crystal, space group, system, functional, remark, result
alpha-quartz SiO2, -, "C(Si)–Zr(Si) center, charge -1, spin 1/2, about C1 symmetry, nucleus: O with 2 Si at 1.60 Å, 2.72 Å from the atom with the most spin", r2SCAN on HSE06 geometries, "a lower, rearranged state exists", e²qQ/h for ¹⁷O -5.07 MHz; Voronoi spin population of the atom 0.023 electrons
Ge(111) surface with each topmost Ge atom bonded to one H atom, -, "etch step (*Ge)2Ge(OH)2 + H2O(g) + NH3(g) → (*Ge)Ge(OH)3 + *GeH + NH3(g) (H2O breaking the Ge-Ge back bond, with NH3 as the proton's relay; once the site has reacted with 1 H2O), 1.25 nm² cell", r2SCAN+rVV10, the saddle covers only a later part of the step, change in outward dipole moment per cell from the initial surface to the transition state 0.16 e Å; Hirshfeld charge on the reacting O atom at the transition state -0.28 e; Hirshfeld charge on the reacting N atom at the transition state -0.18 e
amorphous In2O3, -, "O atom (bonded to 3 In; to 4 In without the defect; 1.72 Å from the defect) at an O vacancy holding two H (charge +2; as one H on metal and a hydroxyl; the missing O was bonded to 4 In; nearest metals In at 2.0 Å, In at 2.3 Å, In at 2.4 Å, In at 2.9 Å and In at 4.0 Å)", r2SCAN meta-GGA, such values missed their lab check; a learned potential made the glass, C_Q (e²qQ/h) of ¹⁷O 4.27 MHz; quadrupolar asymmetry 0.43
InP, -, "P(In)–P(In) center, in its lowest form at each charge", r2SCAN meta-GGA, -, "minimum principal component of the elastic dipole tensor, charge state +2, Fermi level at the valence band maximum (positive for expansion) -18.1 eV; intermediate principal double-force moment of the defect (elastic dipole, positive = expansive), charge +2, Fermi level at the top of the valence band -17.4 eV; largest principal elastic dipole component, q = +2, Fermi level referenced to and set at the VBM (positive sign for lattice dilation) 1.0 eV"
SiH4 adsorbed on the (110) face of molybdenum with an existing adlayer of 2.3 acac/nm², -, "1.75 nm² cell, acac: acetylacetonate", optB88-vdW//rev-vdW-DF2, the same calculation in rev-vdW-DF2 missed its lab check on clean surfaces; an adsorbed state may be short-lived; it may split as it lands; the layer has a lower arrangement that the search missed; the clean surface's cell may differ in width, "change in adsorbate binding energy from the clean surface (positive = weakened, negative = strengthened) 0.30 eV"
monoclinic ZrO2, "P21/c, No. 14", "point defect C(O), on the O site with 3 Zr neighbours at a mean 2.09 Å, net spin 2 μB at charge +2 and 1 μB at charge +1, in a metastable form at charge +1", HSE06 hybrid DFT, one charge is never the lowest (negative U); the spin is unsure; the host also self-traps holes; such values missed their lab check, photoluminescence linewidth at 0 K for recombination of a valence-band hole with the defect in charge state +1 0.55 eV
the reaction Hf(HF)(NH)F2* → Hf(NH)F2* + HF* on Hf/N-terminated HfN(100), -, -, harmonic transition-state theory on rev-vdW-DF2, "this method missed its lab check on barriers; freeing the products takes more than this barrier; no saddle, as the path falls straight to the products; a reactant or product has no intact minimum", base-10 logarithm of the forward reaction rate constant in s⁻¹ at 200 °C 13.0; base-10 logarithm of the forward reaction rate constant in s⁻¹ at 300 °C 13.1; base-10 logarithm of the forward reaction rate constant in s⁻¹ at 400 °C 13.1
reconstructed bare monoclinic HfO2(001) with O then replaced by S at 11.4 per nm², -, "recoil ejection of S from the surface, kick along the outward normal to the S atom, which has 6 S-Hf bonds to the surface and lies 1.84 Å below the highest atom, 1.06 nm² cell at 0 K", r2SCAN molecular dynamics, "not checked against measurements; it passes close to another atom; from the kinematics of one elastic head-on hit from behind, so not a sputtering threshold", E_min for He ions to deliver the threshold recoil 24.9 eV; E_min for Ne ions to deliver the threshold recoil 10.4 eV; E_min for Ar ions to deliver the threshold recoil 9.95 eV; E_min for Kr ions to deliver the threshold recoil 12.3 eV; E_min for Xe ions to deliver the threshold recoil 15.6 eV; electron energy at which the maximum energy transfer T_max equals the threshold recoil energy 128 keV
single Mo-for-W substitution in a freestanding 2H-WSe2 monolayer strained in plane to εxx = εyy = −2%, -, -, r2SCAN+rVV10, -, preferred charge state when the Fermi level lies at the middle of the band gap 0.00 e
XeF2/hydroxylated β-Ga2O3(010) with terminal and bridging OH coverages of 5.8 and 5.8 nm⁻² respectively, -, "coverage 0.73 per nm², reacted: split into Xe (unbound) and 2 × F (on Ga), 2 Xe-F bonds opened", HSE06-D3//r2SCAN+rVV10, not checked against measurements; other products may be lower, "ΔE_ads, reactive, from the gas phase (exothermic < 0) -1.41 eV"
an O vacancy holding one H in amorphous In-Ti oxide (In:Ti = 5:1), -, -, DD-PBE0, "a learned potential made the glass; not checked against measurements; single trapped electrons weren't searched, and may be lower in hybrids; some of its traps are shallow in r2SCAN, and may ionise in a larger cell; leaves out sites that trap nothing; at some sites another trap is over 1 eV lower", "standard deviation of the (+1/-1) charge transition level over sites 0.26 eV; transition energy E(+1/-1), standard deviation over sites, after any downhill jump in each charge state 0.27 eV"
clean ZnO(10-10) (wurtzite), -, "band of the Zn-O stretch of O bonded to Hf and three Zn (mixed with the motion of the slab's own bonds; one mode per cell) at the reacting site after the step HfCl4 → HfCl3* + Cl*, 1.3 nm² cell", DFT (PBEsol), the product may have lower forms, mean bond distance of the stretching bonds 2.085 Å
amorphous In-Ga-Zn-O (In:Ga:Zn = 3:2:1), -, "Zn atom (with a share of the trapped electrons; neighbours O at 1.94, 2.04 and 2.21 Å; nearest metal Ga at 2.51 Å; 1.56 Å from the defect) at an O vacancy (charge 0; the missing O was bonded to 1 Ga and 3 Zn; nearest metals Zn at 1.6 Å, Ga at 1.7 Å, Zn at 2.3 Å, Zn at 2.5 Å and In at 3.2 Å)", r2SCAN meta-GGA, not checked against measurements; a learned potential made the glass; with the core hole its sign may differ, "initial-state Zn 1s core-level shift (CLS) from the mean Zn binding energy in the defect-free film 0.61 eV; ΔEB(Zn 1s, initial state) with respect to the same site in the defect-free cell 1.11 eV"
AlInP2, "P-4m2, No. 115", point defect Cu(i), HSE06 hybrid DFT, a lower state may be missing; this method missed its lab check, most positive stable charge 1 e; lowest stable net charge 0.00 e
Pt, "Fm-3m, No. 225", "point defect P(i), under 1 bar each of PH3 and H2, if no compound forms", RPBE on rescaled r2SCAN geometries, "not checked against measurements; run without spin, though r2SCAN would give the crystal moments; beyond the dilute limit, so only a formal value", base-10 logarithm of the solid solubility of phosphorus at 800 °C in atoms per matrix atom -1.9
polar Pca2_1 ZrO2(001) slab between the Ti faces of two TiN(111) electrodes shorted together, -, "8 cation planes thick, rock-salt TiN strained to fit the film, abrupt single-domain model, polarization counted from cubic fluorite, with 1/2 F added for each outermost cation at its top interface, polarized toward the top interface", PBEsol with a finer k-mesh on r2SCAN+rVV10 geometries, the same calculation in HSE06 missed its lab check, φBn at the interface where P points from the electrode into the film 0.73 eV; Schottky barrier for electrons ΦBn (P toward the contact) 0.70 eV; hole barrier Φh at the interface with negative bound polarization charge 3.14 eV; depth of the valence-band maximum below the electrode Fermi level (P toward the interface) 3.17 eV